Computed values

Ge2InGaTe5 (P3m1, No. 156) | rev-vdW-DF2 | theoretical density 6.323 g cm⁻³ | avg. NN distance rNN 2.889 Å | a 4.201 Å | c-axis lattice parameter 16.63 Å | mean bond length between the In site and its 6 nearest neighbours 3.018 Å
Nb3MoS8 (R3m) | PBE+D3(BJ) | calculated energy gap 0.00 eV
LuYSe2F2 (R-3m, No. 166), biaxial ε∥ = -1.6%, (0001) plane | r²SCAN+D3(BJ) | effective mass of electrons 0.49 m₀
CuSrBaO3 (Imm2, No. 44) | PBE | theoretical density 5.674 g cm⁻³ | avg. NN distance rNN 2.182 Å
M'-TaYO4, biaxial ε∥ = -1.2%, (010) plane | PET-OMAD-S (machine-learned potential) | elastic strain energy 3.753 meV atom⁻¹ | mean in-plane stress (negative in compression) -4.225 GPa
WTa4C5 (R-3m, No. 166), biaxial ε∥ = -0.75%, (0001) plane | MACE-MPA-0 (machine-learned potential) | elastic strain energy 2.318 meV atom⁻¹ | mean in-plane stress (negative in compression) -4.547 GPa
TaS2, 2D sheet | PBEsol | DOS near EF (about ±0.2 eV) 0.735 states/eV per atom | average in-plane Young's modulus of the sheet 107.3 N/m
Sn3N4 (P31c, No. 159) | r2SCAN (remark: doubtful) | directionally averaged hole effective mass (harmonic mean) 1.506 m₀